Simulation summary

Formula  Symmetry  Case  Functional  Remark  Result
PtAg (10-11) surface  R-3m  7.2 Å thick film  HSE  -  density of states within about 0.2 eV of the Fermi level 0.639 states/eV per atom
AgNbSe3  Cmcm  -  GGA-PBEsol  -  density of states within about 0.2 eV of the Fermi level 0.144 states/eV per atom; shear modulus (Hill average) 31.54 GPa; Young's modulus (Hill average) 83.68 GPa; Poisson's ratio (Hill average) 0.327; longitudinal speed of sound in a polycrystal 4.153 km/s; transverse speed of sound in a polycrystal 2.107 km/s
La6Ag5Al  -  (010)-oriented film, film thickness ~8 Å, {110}-oriented with respect to the parent cubic axes, Au in place of the outermost Ag  GGA-PBEsol  -  density of states within about 0.2 eV of the Fermi level 0.934 states/eV per atom
RuRh8  I4/mmm  -  MS0  -  density of states within about 0.2 eV of the Fermi level 0.967 states/eV per atom
MgTiZn2  Fm-3m  (110) surface, 6.7 Å film  r²SCAN+D3(BJ)  -  density of states within about 0.2 eV of the Fermi level 0.611 states/eV per atom
Ta2NiSi2  C2/m  -  GGA-PBEsol  -  density of states within about 0.2 eV of the Fermi level 0.196 states/eV per atom
Ir3Rh  -  (0001) film, about 11 Å thick, with Zn for the outermost Ir  SG4  doubtful  density of states within about 0.2 eV of the Fermi level 0.931 states/eV per atom
TaNi5 (100) surface  Cmmm  7.2 Å thick film  HSE  -  density of states within about 0.2 eV of the Fermi level 0.416 states/eV per atom
ZrNi5B2  Immm  -  GGA-PBEsol  -  density of states within about 0.2 eV of the Fermi level 0.428 states/eV per atom
SrNiSi2  -  (11-20) film, about 10 Å thick (on the ordered crystal's own axes), with Ir for the outermost Ni  r²SCAN  -  density of states within about 0.2 eV of the Fermi level 0.418 states/eV per atom
La3AuAl3Si2  P-62m  -  r²SCAN+SOC  -  density of states within about 0.2 eV of the Fermi level 0.448 states/eV per atom
Ta5Cu4Ge4  I4/m  (101) surface, 10.3 Å film  HSE  -  density of states within about 0.2 eV of the Fermi level 0.324 states/eV per atom
Sc8AgGa2 (110) surface  C2/m  8.9 Å thick film  GGA-PBEsol  -  density of states within about 0.2 eV of the Fermi level 1.450 states/eV per atom
Au3In3Sn2 (110) surface  Pmm2  9.5 Å thick film  r²SCAN  -  density of states within about 0.2 eV of the Fermi level 0.358 states/eV per atom
SrLaAgIn (110) surface  F-43m  5.5 Å thick film  vdW-DF  -  density of states within about 0.2 eV of the Fermi level 0.946 states/eV per atom
HfMnIr2 (110) surface  Fm-3m  6.7 Å thick film  r²SCAN  -  density of states within about 0.2 eV of the Fermi level 0.607 states/eV per atom; spin polarisation near the Fermi level 14.93 %; largest spin moment on one atom 4.287 μB
NiAs-type IrSn (110) surface  P63/mmc  10.4 Å thick film  GGA-PBEsol  -  density of states within about 0.2 eV of the Fermi level 0.435 states/eV per atom
YTe2  P4/nmm  -  r²SCAN+SOC  -  density of states within about 0.2 eV of the Fermi level 0.166 states/eV per atom
V9Ir (100) surface  C2/m  6.0 Å thick film  GGA-PBEsol  -  density of states within about 0.2 eV of the Fermi level 1.500 states/eV per atom; spin polarisation near the Fermi level 6.91 %; largest spin moment on one atom 0.560 μB
UCuBi2 (100) surface  P4/nmm  4.5 Å thick film  DFT-LDA  not the ground state  density of states within about 0.2 eV of the Fermi level 2.936 states/eV per atom; spin polarisation near the Fermi level 68.15 %; largest spin moment on one atom 1.823 μB
BaMgPtGe2 (100) surface  I-4m2  6.6 Å thick film  HSE  -  density of states within about 0.2 eV of the Fermi level 0.461 states/eV per atom
TiNbMoCo  Imm2  (100) surface, 8.0 Å film  GGA-PBEsol  -  density of states within about 0.2 eV of the Fermi level 1.248 states/eV per atom
Sr3Pd2Sn3 (010) surface  C2/m  7.0 Å thick film  HSE  -  density of states within about 0.2 eV of the Fermi level 0.482 states/eV per atom
Sc6Se2S3 (010) surface  C2/m  16.4 Å thick film  DFT-LDA  -  density of states within about 0.2 eV of the Fermi level 0.628 states/eV per atom
Ba3Pd3Cu  -  (001) film, about 15 Å thick (on the ordered crystal's own axes)  HSE  -  density of states within about 0.2 eV of the Fermi level 0.275 states/eV per atom
CaLa  -  (110)-oriented film, film thickness ~10 Å, {100}-oriented with respect to the parent cubic axes, Li in place of the outermost Ca  r²SCAN  -  density of states within about 0.2 eV of the Fermi level 1.204 states/eV per atom
HfPd2In (110) surface  P4/mmm  4.7 Å thick film  r²SCAN  doubtful  density of states within about 0.2 eV of the Fermi level 0.753 states/eV per atom
CoPt  P4/nmm  (100) surface, 10.7 Å film  r²SCAN  -  density of states within about 0.2 eV of the Fermi level 0.853 states/eV per atom; spin polarisation near the Fermi level -54.96 %; largest spin moment on one atom 2.219 μB
PtAu3  R-3m  -  v2-sregTM  -  density of states within about 0.2 eV of the Fermi level 0.371 states/eV per atom; mean Fermi velocity 9.093 10⁵ m/s
Rh4Zn3Sb (100) surface  I4/mmm  6.5 Å thick film  DFT-LDA  -  density of states within about 0.2 eV of the Fermi level 0.593 states/eV per atom
WRuGe2  Fm-3m  (110) surface, 6.5 Å film  r²SCAN  -  density of states within about 0.2 eV of the Fermi level 0.874 states/eV per atom
Ba9Ga4 (001) surface  I4/m  8.4 Å thick film  r²SCAN  -  density of states within about 0.2 eV of the Fermi level 0.971 states/eV per atom